Simulation summary

Q: What does r²SCAN+U give for PbFe2V2O8F2 [C2/m]?
A: The ΔHf is -2.15 eV/atom.

Q: What does r2SCAN meta-GGA give for CrTi4Se8 [C2/m]?
A: The ΔHf is -1.26 eV/atom.

Task: estimate the r²SCAN+U result for ScGa2MoO6 [C2/c].
Answer: ΔHf -2.55 eV/atom

Q: What does r2SCAN meta-GGA give for monoclinic NiPd2As4 [C2/m, no. 12]?
A: The ΔHf is -0.26 eV/atom.

Q: What does r²SCAN+rVV10 give for Ba3InN [C2/m]?
A: The ΔHf is -0.63 eV/atom.

Task: estimate the r²SCAN+U result for monoclinic PbFeMo2O8 [C2/m, no. 12].
Answer: ΔHf -1.81 eV/atom

Q: What does r2SCAN meta-GGA give for tetragonal Sr2MgPd3Ge4 [P-4m2, no. 115]?
A: The ΔHf is -0.64 eV/atom.

Q: What does r²SCAN+rVV10 give for rhombohedral TlLaSeS [R3m, no. 160]?
A: The ΔHf is -1.69 eV/atom.

Q: What does r2SCAN meta-GGA give for La6Pd2Sn [Immm]?
A: The ΔHf is -0.58 eV/atom.

Task: estimate the r2SCAN meta-GGA result for hexagonal Ca3PtIn3Sn2 [P-62m, no. 189].
Answer: ΔHf -0.74 eV/atom

Task: estimate the r2SCAN meta-GGA result for monoclinic Na3U2VSe6 [C2/m, no. 12].
Answer: ΔHf -1.49 eV/atom

Task: estimate the r2SCAN meta-GGA result for trigonal KNaCu2Se2 [P-3m1, no. 164].
Answer: ΔHf -0.77 eV/atom